First-principles data

When the band of the O-H stretch of weakly hydrogen-bonded OH bonded to Si (one mode per cell) at the reacting site after the step O-H* + Si(nPr)Cl3 → O-Si(nPr)Cl2* + HCl on amorphous SiO2 with 4.1 OH per nm² (1.5 nm² cell) is calculated with rev-vdW-DF2 (remark: one small patch, and a learned potential made the glass; the product may have lower forms), the bond length averaged over the stretching bonds is 0.980 Å.

When the band of the Ge-Si stretch of SiH3 bonded to Ge (mixed with the motion of the slab's own bonds; one mode per cell) at the reacting site after the step SiH3Cl(g) → SiH3* + Cl* (at neighbouring atoms of two dimers in one row (bare Ge and bare Ge)) on (2×1) Si(001) with H termination everywhere else (2.4 nm² cell) is calculated with r2SCAN+rVV10 (remark: the product may have lower forms), the bond length averaged over the stretching bonds is 2.377 Å and the Cartesian interatomic force constant along the bond is 8.5 eV/Å².